According to r²SCAN+rVV10, Fd-3m NdMg2(110) on F-43m HfPdSn(110) (remark: this method failed a lab check: work of separation) has a W_sep of 2.53 J/m².
At the r²SCAN+rVV10 level, Fm-3m Cs2PbCl6(111) on R-3m Bi2Te3(0001) shows a W_sep of 0.200 J/m², a shortest distance across the interface of 3.75 Å and a dipole-induced potential shift at the interface of 0.317 eV.
According to r²SCAN+rVV10, R-3c NdAlO3(11-20) on Fd-3m Si(110), fit 2 has a W_sep of 1.91 J/m², a shortest distance across the interface of 1.76 Å and a dipole-induced potential shift at the interface of -1.64 eV.
At the r²SCAN+rVV10 level, Fm-3m Co2FeSi(110) on Pm-3m Pd3Sn(110) shows a W_sep of 3.70 J/m², a shortest distance across the interface of 2.41 Å and a Φ(film) − Φ(substrate) of 0.574 eV.
According to r²SCAN+rVV10, P63/mmc Mg(0001) on P63/mmc Re(0001) has a W_sep of 2.74 J/m², a shortest distance across the interface of 2.72 Å and a Φ(film) − Φ(substrate) of -1.20 eV.
According to r²SCAN+rVV10, I41/a CaWO4(001) on Fd-3m Si(110), fit 4 has a W_sep of 0.720 J/m², a shortest distance across the interface of 1.69 Å and a dipole-induced potential shift at the interface of -1.36 eV.
According to r²SCAN+rVV10, P63/mmc Cr2AlC(0001) on P63/mmc BN(0001) (remark: this method failed a lab check: work of separation) has a W_sep of 0.966 J/m².
According to r²SCAN+rVV10, the W2C(111)/Ag(111) interface has a W_sep of 2.44 J/m², a work of adhesion (capped at twice the metal surface energy) of 2.44 J/m², a contact angle θ of 14.8 degrees and a separation between the metal and substrate slabs of 1.74 Å.
At the r²SCAN+rVV10 level, P-6m2 ZrTe(10-11) on Fm-3m Cu(100), fit 2 shows a W_sep of 2.47 J/m², a shortest distance across the interface of 2.64 Å and a Φ(film) − Φ(substrate) of -1.41 eV.
At the r²SCAN+rVV10 level, Fm-3m Pd(111) on P-31m SrSb2O6(10-11) (remark: this method failed a lab check: work of separation) shows a W_sep of 1.27 J/m².
At the r²SCAN+rVV10 level, P-6m2 WC(10-10) on Im-3m Cr(110) shows a W_sep of 5.73 J/m², a shortest distance across the interface of 1.89 Å and a Φ(film) − Φ(substrate) of 0.692 eV.
According to r²SCAN+rVV10, Fm-3m Pd(111) on Fm-3m ZrO2(111) (remark: this method failed a lab check: work of separation) has a W_sep of 1.31 J/m².
At the r²SCAN+rVV10 level, Fm-3m NbN(100) on Pnma SrH2(001) (remark: this method failed a lab check: work of separation) shows a W_sep of 1.18 J/m².
According to r²SCAN+rVV10, P-3m1 Ta2C(0001) on Pmmn CuTe(001) has a W_sep of 2.21 J/m², a shortest distance across the interface of 2.74 Å and a Φ(film) − Φ(substrate) of 0.353 eV.
At the r²SCAN+rVV10 level, R3m GeTe(11-20) on P-31m InSiTe3(0001) shows a W_sep of 0.264 J/m², a shortest distance across the interface of 3.54 Å and a dipole-induced potential shift at the interface of -0.00112 eV.
According to r²SCAN+rVV10, I4/mmm Rb2HgO2(110) on Fm-3m CaF2(110) has a W_sep of 0.819 J/m², a shortest distance across the interface of 2.36 Å and a dipole-induced potential shift at the interface of -0.493 eV.
At the r²SCAN+rVV10 level, I4/m Nb5Te4(110) on I4/mmm SrGa4(103) shows a W_sep of 0.917 J/m², a shortest distance across the interface of 2.79 Å and a Φ(film) − Φ(substrate) of 0.117 eV.
According to r²SCAN+rVV10, Pca21 ZrO2(110) on Fm-3m Cs2ZrCl6(110) has a W_sep of 0.386 J/m², a shortest distance across the interface of 2.65 Å and a dipole-induced potential shift at the interface of -0.0543 eV.
At the r²SCAN+rVV10 level, P21/m ZrSe3(101) on F-43m AlAs(110), fit 2 shows a W_sep of 0.459 J/m², a shortest distance across the interface of 2.45 Å and a dipole-induced potential shift at the interface of 0.350 eV.
At the r²SCAN+rVV10 level, Pnnm PtGe2(101) on Im-3m W(110), fit 2 shows a W_sep of 3.67 J/m², a shortest distance across the interface of 2.49 Å and a Φ(film) − Φ(substrate) of -0.155 eV.
At the r²SCAN+rVV10 level, Fm-3m Pt(100) on I41/amd In2S3(001) (remark: this method failed a lab check: work of separation) shows a W_sep of 1.80 J/m².
At the r²SCAN+rVV10 level, P63/mmc BN(0001) on I4/mmm CaO2(001) shows a W_sep of 0.382 J/m², a shortest distance across the interface of 2.83 Å and a dipole-induced potential shift at the interface of 0.00471 eV.
According to r²SCAN+rVV10, the ZrO2-terminated BaZrO3(001)/Cr(110) interface (remark: this method failed a lab check: a work of adhesion's change between two substrates) has a W_sep of 1.64 J/m², a work of adhesion (capped at twice the metal surface energy) of 1.64 J/m² and a contact angle θ of 119 degrees.
At the r²SCAN+rVV10 level, R-3c TeO3(11-20) on F-43m InP(110) shows a W_sep of 2.77 J/m², a shortest distance across the interface of 1.57 Å and a dipole-induced potential shift at the interface of 3.23 eV.
At the r²SCAN+rVV10 level, I4/mmm In(101) on P63/mcm Zr5Si3(10-10) shows a W_sep of 2.72 J/m², a shortest distance across the interface of 2.66 Å and a Φ(film) − Φ(substrate) of 0.403 eV.
According to r²SCAN+rVV10, Cmc21 Sr2Nb2O7(010) on F-43m ZnSe(110) has a W_sep of 0.804 J/m², a shortest distance across the interface of 2.08 Å and a dipole-induced potential shift at the interface of -1.47 eV.
According to r²SCAN+rVV10, R-3m BaTiF6(10-10) on C2221 Y3TaO7(010) has a W_sep of 0.610 J/m², a shortest distance across the interface of 2.42 Å and a dipole-induced potential shift at the interface of -0.435 eV.
At the r²SCAN+rVV10 level, Cmcm AgCuS(010) on F-43m InP(110) shows a W_sep of 0.794 J/m², a shortest distance across the interface of 2.15 Å and a dipole-induced potential shift at the interface of 0.775 eV.
According to r²SCAN+rVV10, P21/m HfS3(001) on Ibam SiS2(110) has a W_sep of 0.175 J/m², a shortest distance across the interface of 3.39 Å and a dipole-induced potential shift at the interface of -0.0215 eV.
At the r²SCAN+rVV10 level, Im-3m Li(110) on Fm-3m Pt(110), fit 4 shows a W_sep of 3.81 J/m², a shortest distance across the interface of 2.42 Å and a Φ(film) − Φ(substrate) of -2.10 eV.
At the r²SCAN+rVV10 level, Im-3m Na(110) on I4/mcm W5Si3(110) shows a W_sep of 1.50 J/m², a shortest distance across the interface of 2.99 Å and a Φ(film) − Φ(substrate) of -1.80 eV.
According to r²SCAN+rVV10, Pnnm PtGe2(110) on Pm-3n Mo3Si(110) has a W_sep of 4.01 J/m², a shortest distance across the interface of 2.46 Å and a Φ(film) − Φ(substrate) of 0.615 eV.